crystal  space group  case  functional  result
tetragonal Ba₂HfO₄  #139  pressurized to 12 GPa  GGA-PBE  a 4.078 Å; c lattice constant 13.19 Å; calculated density 7.827 g/cm³; avg. NN distance rNN 2.200 Å; longest center-to-vertex distance in the Ba coordination polyhedron 2.886 Å; (V − V0)/V0 -8.412 %
rhombohedral ordered Sn₀.₃Si₀.₇  #160  -  GGA-PBEsol  a 4.077 Å; c lattice constant 50.03 Å; calculated density 3.824 g/cm³; avg. NN distance rNN 2.414 Å; smallest first-neighbour distance of tin 2.538 Å; longest center-to-vertex distance in the Sn coordination polyhedron 2.807 Å
HfWCSi  R3m  -1% uniaxial strain along [1-100]  GGA-PBEsol  a 3.169 Å; c lattice constant 19.13 Å; calculated density 11.98 g/cm³; avg. NN distance rNN 2.270 Å; smallest first-neighbour distance of silicon 2.608 Å; longest center-to-vertex distance in the Si coordination polyhedron 2.842 Å
hexagonal Ti₃Co₃Ge₂Si  #189  (0001) plane strained biaxially by -0.5%  GGA-PBE  a 6.134 Å; c lattice constant 3.712 Å; calculated density 6.779 g/cm³; avg. NN distance rNN 2.448 Å; smallest first-neighbour distance of titanium 2.606 Å; longest center-to-vertex distance in the Ti coordination polyhedron 3.168 Å